First-principles data

a free-standing (210) film of 4 cation layers cut from brookite (Pbca) TiO2 (indexed on a 9.2 × 5.4 × 5.1 Å cell, with 7 H2O taken up on each face per 73 Å² cell) was studied in r²SCAN+rVV10 (remark: not checked against measurements), where its ECoN in cation layer 1 from the surface (mean of both sides) equals 5.7 and its ECoN in cation layer 2 from the surface (mean of both sides) equals 5.8. Within r²SCAN+rVV10, an unsupported 2-cation-layer Hf0.5Zr0.5O2 (110) slab cleaved from the tetragonal P42/nmc phase (indexed on a 3.6 × 3.6 × 5.2 Å cell, Hf and Zr in alternate planes, in-plane lattice relaxed, with areas as cut, bare) (remark: not checked against measurements; the film left that phase as it relaxed, and what it became depends on the search) is found to have an ECoN in cation layer 1 from the surface (mean of both sides) of 4.9.